DFT results

a-SiO2 with an OH site density of 4.1 sites/nm², trimethylaluminium adsorbed on a full inhibitor layer of (dimethylamino)trimethylsilane (bound by SiMe3(NMe2) + H* → SiC3H9* + C2H7N; 2.8 per nm²), less one molecule per cell,, at a gas pressure of 10 Pa, in a 1.45 nm² simulation cell; transition-state theory on HSE06-D3(BJ)//r2SCAN+rVV10 (remark: not checked against measurements; one patch of a glass that a learned potential made; the slab has a lower form; with estimated vibrations); log10 of the equilibrium fractional coverage by the intact molecule at 250 °C, ignoring reactions: -6.1
a-HfO2 with an OH site density of 6.7 sites/nm², bis(cyclopentadienyl)dimethylhafnium adsorbed on a full inhibitor layer of bis(dimethylamino)dimethylsilane (bound by SiMe2(NMe2)2 + H* → SiC4H12N* + C2H7N; 1.7 per nm²), at a gas pressure of 10 Pa, in a 1.19 nm² simulation cell; transition-state theory on r2SCAN+rVV10 (remark: not checked against measurements; one patch of a glass that a learned potential made; with estimated vibrations); log10 of the equilibrium fractional coverage by the intact molecule at 250 °C, ignoring reactions: -8.8
a-Al2O3 surface covered with fluorine at 7.2 atoms/nm², MoOCl4 adsorbed, at a gas pressure of 10 Pa, in a 1.11 nm² simulation cell; transition-state theory on HSE06-D3(BJ)//r2SCAN+rVV10 (remark: not checked against measurements; includes a rearrangement of the surface; one patch of a glass that a learned potential made; the slab has a lower form); log10 of the equilibrium fractional coverage by the intact molecule at 250 °C, ignoring reactions: -1.2
bare Co(0001), MoO2Cl2 adsorbed on a full inhibitor layer of 3-hexyne (bound by hexyne → C6H9* + ½ H2; 3.4 per nm²), less one molecule per cell,, 1.47 nm² cell, gas at 10 Pa; transition-state theory on rev-vdW-DF2//r2SCAN+rVV10 (remark: not checked against measurements; the reference layer relaxed to a lower form; with estimated vibrations); log10 of the equilibrium fractional coverage by the intact molecule at 400 °C, ignoring reactions: 0.0
clean Ru(0001), tetrakis(dimethylamido)hafnium adsorbed on a full inhibitor layer of trimethylamine (bound by NMe3 → C3H8N* + ½ H2; 3.2 per nm²), at a gas pressure of 10 Pa, in a 1.57 nm² simulation cell; transition-state theory on rev-vdW-DF2//r2SCAN+rVV10 (remark: not checked against measurements; with estimated vibrations); log10 of the equilibrium fractional coverage by the intact molecule at 250 °C, ignoring reactions: -9.6
clean W(110), HfCl4 adsorbed on a full inhibitor layer of p-toluidine (bound by toluidine → C7H8N* + ½ H2; 2.0 per nm²), at a gas pressure of 10 Pa, in a 1.48 nm² simulation cell; transition-state theory on rev-vdW-DF2//r2SCAN+rVV10 (remark: not checked against measurements; with estimated vibrations); log10 of the equilibrium fractional coverage by the intact molecule at 250 °C, ignoring reactions: -3.6
β-Si3N4(0001) with 6.0 OH/nm² and 6.0 NH/nm², MoO2Cl2 adsorbed on a full inhibitor layer of bis(dimethylamino)dimethylsilane (bound by SiMe2(NMe2)2 + H* → SiC4H12N* + C2H7N; 2.0 per nm²), at a gas pressure of 10 Pa, in a 1.50 nm² simulation cell; transition-state theory on rev-vdW-DF2//r2SCAN+rVV10 (remark: not checked against measurements; the slab has a lower form; with estimated vibrations); log10 of the equilibrium fractional coverage by the intact molecule at 400 °C, ignoring reactions: -10.5
amorphous Ta2O5 with 4.7 OH per nm², dicarbonyl(cyclopentadienyl)(ethyl)ruthenium adsorbed, 1.27 nm² cell, gas at 10 Pa; transition-state theory on optB88-vdW//r2SCAN+rVV10 (remark: not checked against measurements; one patch of a glass that a learned potential made; the slab has a lower form); log10 of the equilibrium fractional coverage by the intact molecule at 250 °C, ignoring reactions: -2.7
clean Cu(111), tetrakis(dimethylamido)hafnium adsorbed on a full inhibitor layer of ethanol (bound by EtOH → C2H5O* + ½ H2; 4.7 per nm²), at a gas pressure of 10 Pa, in a 1.48 nm² simulation cell; transition-state theory on rev-vdW-DF2//r2SCAN+rVV10 (remark: not checked against measurements; with estimated vibrations); log10 of the equilibrium fractional coverage by the intact molecule at 250 °C, ignoring reactions: -10.9
clean Mo(110), Mo(CO)6 adsorbed on a full inhibitor layer of 1-hexyne (bound by BuCCH → C6H9* + ½ H2; 5.9 per nm²), less one molecule per cell,, at a gas pressure of 10 Pa, in a 1.54 nm² simulation cell; transition-state theory on r2SCAN+rVV10 (remark: not checked against measurements; with estimated vibrations); log10 of the equilibrium fractional coverage by the intact molecule at 250 °C, ignoring reactions: -9.0
clean TiN (100) facet, bis(ethylbenzene)molybdenum adsorbed on a full inhibitor layer of ethanol (bound by EtOH → C2H5O* + ½ H2; 6.7 per nm²), at a gas pressure of 10 Pa, in a 1.78 nm² simulation cell; transition-state theory on rev-vdW-DF2//r2SCAN+rVV10 (remark: not checked against measurements; its electronic state is in doubt; with estimated vibrations); log10 of the equilibrium fractional coverage by the intact molecule at 250 °C, ignoring reactions: -9.6
hydroxylated m-ZrO2(-111) with 4.5 bridging OH/nm², tetrakis(dimethylamido)hafnium adsorbed on a full inhibitor layer of butylphosphonic acid (bound by BuPO3H2 + OH* → PC4H10O3* + H2O; 4.5 per nm²), less one molecule per cell,, at a gas pressure of 10 Pa, in a 1.33 nm² simulation cell; transition-state theory on r2SCAN+rVV10 (remark: not checked against measurements; the reference layer relaxed to a lower form; with estimated vibrations); log10 of the equilibrium fractional coverage by the intact molecule at 250 °C, ignoring reactions: -8.1
AlN(0001) with every outermost Al atom capped, 75% by NH2 and 25% by NH3, tricarbonyl(trimethylenemethane)ruthenium adsorbed, at a gas pressure of 10 Pa, in a 1.00 nm² simulation cell; transition-state theory on ωB97M-V//r2SCAN+rVV10 (remark: not checked against measurements; the polar slab has an unscreened field); log10 of the equilibrium fractional coverage by the intact molecule at 250 °C, ignoring reactions: -8.5
amorphous WO3 with an OH density of 4.1 nm⁻², as a model of native W oxide, bis(ethylcyclopentadienyl)ruthenium adsorbed on a full inhibitor layer of trimethoxy(propyl)silane (bound by Si(nPr)(OMe)3 + H* → SiC5H13O2* + CH4O; 2.0 per nm²), less one molecule per cell,, at a gas pressure of 10 Pa, in a 1.46 nm² simulation cell; transition-state theory on r2SCAN+rVV10 (remark: not checked against measurements; one patch of a glass that a learned potential made; with estimated vibrations); log10 of the equilibrium fractional coverage by the intact molecule at 250 °C, ignoring reactions: -5.2
H-terminated Si(100)-(2×1), one H per surface dimer atom, pyridine adsorbed, at a gas pressure of 10 Pa, in a 1.18 nm² simulation cell; transition-state theory on ωB97M-V//r2SCAN+rVV10 (remark: not checked against measurements); log10 of the equilibrium fractional coverage by the intact molecule at 250 °C, ignoring reactions: -8.9
(2×1)-reconstructed Si0.5Ge0.5(100) with each dimer atom capped by one H, SiH2Cl2 adsorbed, at a gas pressure of 10 Pa, in a 1.22 nm² simulation cell; transition-state theory on ωB97M-V//r2SCAN+rVV10 (remark: not checked against measurements; one random arrangement of the alloy); log10 of the equilibrium fractional coverage by the intact molecule at 250 °C, ignoring reactions: -8.7